Simulation summary

Within B3LYP+SOC, ZrMnCoGe in F-43m ((001) in-plane biaxial strain of +1.5%) is found to have an average volume per atom of 14.2 Å³ per atom.

LiCa₂AgBr₆ in R3 (under uniaxial strain of +4.5% in the [1-100] direction) was studied in HSE06, where its theoretical min. direct gap equals 4.498 eV, its strain energy Es equals 3.828 meV per atom and its uniaxial stress (tension positive) equals 0.909 GPa.

Within r²SCAN, W₂PtNi in Pmm2 is found to have a room-temperature resistivity of 17.5 μΩ cm.

Within PBEsol, V₂Fe in C2/c (in the Mn₂Fe lattice) is found to have a wavenumber of the lowest-lying optical phonon at the Brillouin zone centre (negative if imaginary) of -143.2 1/cm.

Fr6Se2IBr in P-6m2 was studied in PBEsol, where its wavenumber of the lowest-lying optical phonon at the Brillouin zone centre (negative if imaginary) equals -32.29 1/cm, its one-third of the trace of the high-frequency dielectric tensor equals 3.595 and its mean long-wavelength refractive index equals 1.896.

Within PBEsol+SOC, TiCo₂Sn in Fm-3m (in the HfCo₂Sn lattice) is found to have a theoretical band gap of 0.00 eV.

LaMn₂AlGaC in P4mm was studied in r²SCAN, where its DOS within ~0.2 eV of EF equals 0.380 states/eV per atom, its spin polarization ratio near the Fermi energy equals 36.97 % and its max. atomic spin moment ms equals 2.935 Bohr magnetons.

Rb₂LuScS₄ in P-3m1 was studied in HISS, where its theoretical min. direct gap equals 4.307 eV.

Within HSE06, ScGeIO₆ in P312 is found to have a theoretical min. direct gap of 2.847 eV.

Within r²SCAN, Pd7Li in Fm-3m is found to have a wavenumber of the lowest-lying optical phonon at the Brillouin zone centre (negative if imaginary) of 93.05 1/cm.

Hf3ZrCN2 in I4mm was studied in PBEsol, where its average volume per atom equals 13.4 Å³ per atom.

Ca8Pd3Au in P422 was studied in HSE06, where its theoretical band gap equals 0.00 eV.

TaCuRhZn in I-4m2 was studied in LDA (VWN), where its theoretical band gap equals 0.00 eV.

Within LDA, LiZrRhSn in F-43m ((001) in-plane biaxial strain of -0.75%) is found to have an average volume per atom of 15.9 Å³ per atom.

Within r²SCAN, pentacopper silicide in P-62m (uniaxially strained by -3% along [11-20], zero transverse strain) (remark: without LO-TO splitting) is found to have a top zone-centre optical mode of 308 1/cm.

Within PBEsol, ScAgSSe in R3m (remark: without LO-TO splitting) is found to have a top zone-centre optical mode of 345 1/cm.